Simulation summary

Compound & Space group & Case & Method & Remark & Thermoelectric power at 600 K and a carrier density of 1e+18 cm⁻³ [μV/K] & Thermoelectric power at 600 K and a carrier density of 1e+19 cm⁻³ [μV/K] & Thermoelectric power at 600 K and a carrier density of 1e+20 cm⁻³ [μV/K] & Thermoelectric power at 600 K and a carrier density of 1e+21 cm⁻³ [μV/K] \\
\hline
MgAl2Cl8 & C2/c & holes & HSE06 with spin–orbit coupling & The holes are so heavy that they may hop rather than move in bands, which the calculation assumes & 804 & 606 & 407 & 209 \\
Cs$_2$Ni$_3$S$_4$ & P6$_3$/mmc, No. 194 & p-type transport & r²SCAN with spin–orbit coupling & The undoped crystal's own electrons and holes change the coefficient by 10 μV/K or more up to 10¹⁹ per cm³ at 900 K, and the second set's often at heavier doping and lower temperature too. Those values, of which some even have their sign reversed, hang on the gap, and on giving electrons and holes the same relaxation time. r2SCAN usually makes a gap too narrow. HSE06 gives these bands a gap of 2.37 eV & 748 & 553 & 355 & 158 \\
Ca3HfZr2N6 & C2/m & electrons & HSE06 with spin–orbit coupling & - & -562 & -365 & -179 & -53 \\
MoO$_3$ & P4/nmm, No. 129 & electron carriers & HSE06 with spin–orbit coupling & - & -554 & -358 & -162 & -26 \\
Sb$_3$AsTe$_6$ & P2$_1$/m, No. 11 & p-type transport & r²SCAN with spin–orbit coupling & The undoped crystal's own electrons and holes change the coefficient by 10 μV/K or more up to 10¹⁹ per cm³ at 300 K, up to 10²⁰ at 600 K and up to 10²⁰ at 900 K, and the second set's often at heavier doping and lower temperature too. Those values, of which some even have their sign reversed, hang on the gap, and on giving electrons and holes the same relaxation time. r2SCAN usually makes a gap too narrow. HSE06 gives these bands a gap of 0.28 eV & -101 & -63 & 173 & 71 \\
As$_2$Te$_3$O$_{11}$ & P-1, No. 2 & electron carriers & r²SCAN with spin–orbit coupling & - & -630 & -432 & -237 & -84 \\
Pd$_2$OF$_2$ & I4$_1$/amd, No. 141 & electron carriers & HSE06 with spin–orbit coupling & - & -771 & -573 & -374 & -174 \\
CrO3 & Ama2 & electrons & r²SCAN with spin–orbit coupling & The electrons are so heavy that they may hop rather than move in bands, which the calculation assumes & -853 & -655 & -456 & -257 \\
Sr2Ag2ZrS5 & C2/m & electrons & r²SCAN with spin–orbit coupling & The undoped crystal's own electrons and holes change the coefficient by 10 μV/K or more up to 10¹⁸ per cm³ at 600 K and up to 10¹⁹ at 900 K, and the second set's often at heavier doping and lower temperature too. Those values hang on the gap, and on giving electrons and holes the same relaxation time. r2SCAN usually makes a gap too narrow. HSE06 gives these bands a gap of 1.16 eV & -540 & -376 & -188 & -45 \\
CaAu$_2$SnS$_4$ & I222, No. 23 & p-type transport & HSE06 with spin–orbit coupling & - & 534 & 337 & 154 & 47 \\
AgZn$_2$BO$_4$ & I-42m, No. 121 & p-type transport & HSE06 with spin–orbit coupling & - & 769 & 570 & 373 & 184 \\
Ca2YNbO6 & P21/c & electrons & HSE06 with spin–orbit coupling & - & -686 & -489 & -304 & -155 \\
LaInOSe$_2$ & P4/nmm, No. 129 & p-type transport & r²SCAN with spin–orbit coupling & The undoped crystal's own electrons and holes change the coefficient by 10 μV/K or more up to 10¹⁸ per cm³ at 900 K, and the second set's often at heavier doping and lower temperature too. Those values hang on the gap, and on giving electrons and holes the same relaxation time. r2SCAN usually makes a gap too narrow. HSE06 gives these bands a gap of 1.59 eV & 586 & 389 & 207 & 100 \\
LaScTeO6 & P-31c & holes & HSE06 with spin–orbit coupling & - & 799 & 601 & 403 & 211 \\
K$_2$CuAs & Cmcm, No. 63 & p-type transport & HSE06 with spin–orbit coupling & - & 722 & 524 & 330 & 159 \\
AgBO$_2$ & C2/c, No. 15 & p-type transport & r²SCAN with spin–orbit coupling & - & 752 & 554 & 357 & 174 \\
beta-MgAgSb & P4/nmm, No. 129 & p-type transport & HSE06 with spin–orbit coupling & - & 12 & 12 & 13 & 18 \\
BaNb$_2$O$_4$ & Pbcm, No. 57 & electron carriers & r²SCAN with spin–orbit coupling & The undoped crystal's own electrons and holes change the coefficient by 10 μV/K or more up to 10¹⁸ per cm³ at 900 K, and the second set's often at heavier doping and lower temperature too. Those values hang on the gap, and on giving electrons and holes the same relaxation time. r2SCAN usually makes a gap too narrow. HSE06 gives these bands a gap of 1.46 eV & -734 & -537 & -339 & -147 \\
HfZrO4 & P-1 & electrons & HSE06 with spin–orbit coupling & - & -676 & -478 & -284 & -116 \\
CaAl$_2$TiO$_6$ & C2/c, No. 15 & p-type transport & r²SCAN with spin–orbit coupling & The holes are so heavy that they may hop rather than move in bands, which the calculation assumes & 814 & 616 & 417 & 220 \\
Sr$_2$PtHfO$_6$ & C2/m, No. 12 & electron carriers & HSE06 with spin–orbit coupling & - & -678 & -480 & -285 & -112 \\
C$_{10}$H$_{12}$CdN$_4$O$_4$ & P-1, No. 2 & electron carriers & r²SCAN with spin–orbit coupling & - & -726 & -527 & -329 & -130 \\
NaCl$_3$ & Pnma, No. 62 & electron carriers & r²SCAN with spin–orbit coupling & - & -797 & -599 & -401 & -202 \\
bazirite (BaZrSi$_3$O$_9$) & - & electron carriers & r²SCAN with spin–orbit coupling & - & -740 & -542 & -343 & -144 \\